r²SCAN gives Hf₁₅RhSi₁₆ (Cm, No. 8) a shear modulus of 83 GPa and a Young's modulus of 211 GPa.
r²SCAN+U predicts that Ca3Co2Ge3O12 (Ia-3d) has a shear modulus of 67 GPa and a Young's modulus of 174 GPa.
r²SCAN+rVV10 predicts that HgCdTeSe (R3m, No. 160) has a shear modulus of 13 GPa and a Young's modulus of 36 GPa.
r²SCAN+rVV10 predicts that Ag₃Au₄ (Immm, No. 71) has a shear modulus of 32 GPa and a Young's modulus of 89 GPa.
GGA-PBEsol gives Ti3Bi (Cmcm) a shear modulus of 34 GPa and a Young's modulus of 93 GPa.
r²SCAN+rVV10 predicts that Na₆ScTa₃Si₆O₂₄ (P1, No. 1) has a shear modulus of 63 GPa and a Young's modulus of 158 GPa.
r²SCAN predicts that lanthanum sulfoiodide (Pbca, No. 61) has a shear modulus of 17 GPa and a Young's modulus of 45 GPa.
r²SCAN+rVV10 gives Ca₃₅AuN₁₂Te₁₈ (P1, No. 1) a shear modulus of 34 GPa and a Young's modulus of 83 GPa.
r²SCAN gives SrRh4Sb2 (P42/mnm) a shear modulus of 56 GPa and a Young's modulus of 148 GPa.
r²SCAN+rVV10 gives In₉SnTe₆ (I4/m, No. 87) a shear modulus of 17 GPa and a Young's modulus of 42 GPa.
r²SCAN+rVV10 predicts that Sb₃AsS₆ (Pmc2₁, No. 26) has a shear modulus of 17 GPa and a Young's modulus of 41 GPa.
r²SCAN predicts that SrCa2Ag (Cmcm) has a shear modulus of 7 GPa and a Young's modulus of 18 GPa.
r²SCAN+D4 gives Ta₅Se₂ (I4/mmm, No. 139) a shear modulus of 43 GPa and a Young's modulus of 109 GPa.
r²SCAN+rVV10 predicts that Cs2Ba2(CO3)3 (I213) has a shear modulus of 16 GPa and a Young's modulus of 43 GPa.
r²SCAN predicts that ScMoN₂ (R-3m, No. 166) has a shear modulus of 170 GPa and a Young's modulus of 417 GPa.
r²SCAN gives Ti₂Mn₃Ge (R-3m, No. 166) a shear modulus of 97 GPa and a Young's modulus of 217 GPa.
r²SCAN gives Al31NbO48 (R3) a shear modulus of 145 GPa and a Young's modulus of 365 GPa.
r²SCAN predicts that ErIrSi (Pnma, No. 62) has a shear modulus of 85 GPa and a Young's modulus of 218 GPa.
r²SCAN+rVV10 gives Ag₂CdGeSe₄ (Pc, No. 7) a shear modulus of 13 GPa and a Young's modulus of 35 GPa.
r²SCAN gives CrBe16Sn7Ge8As32 (P-4) a shear modulus of 50 GPa and a Young's modulus of 122 GPa.
r²SCAN predicts that Ru₃Pt (Pm-3m, No. 221) has a shear modulus of 203 GPa and a Young's modulus of 504 GPa.
r²SCAN predicts that SmNi₄Sn₂ (I4/mcm, No. 140) has a shear modulus of 34 GPa and a Young's modulus of 95 GPa.
r²SCAN gives La₆Ir₃Ag (P2₁/m, No. 11) a shear modulus of 15 GPa and a Young's modulus of 40 GPa.
r²SCAN+rVV10 predicts that CaSn₃Te₄ (R-3m, No. 166) has a shear modulus of 29 GPa and a Young's modulus of 71 GPa.
r²SCAN predicts that WRu₂ (I4₁/amd, No. 141) has a shear modulus of 133 GPa and a Young's modulus of 351 GPa.
r²SCAN gives Zr₂Co₂Al (Immm, No. 71) a shear modulus of 50 GPa and a Young's modulus of 135 GPa.
r²SCAN gives ZnGeTeO₆ (P4₂nm, No. 102) a shear modulus of 105 GPa and a Young's modulus of 269 GPa.
r²SCAN+rVV10 predicts that triclinic La₂W₂O₉ has a shear modulus of 46 GPa and a Young's modulus of 123 GPa.
r²SCAN gives Sc₅Ga₂Sb (I4/mcm, No. 140) a shear modulus of 44 GPa and a Young's modulus of 111 GPa.
r²SCAN+rVV10 predicts that h-ZrRuAs has a shear modulus of 91 GPa and a Young's modulus of 238 GPa.
r²SCAN gives KNd(SO₄)₂ (C2/m, No. 12) a shear modulus of 32 GPa and a Young's modulus of 84 GPa.
r²SCAN+rVV10 gives SrAl₂Te₂Se₂ (Cccm, No. 66) a shear modulus of 18 GPa and a Young's modulus of 46 GPa.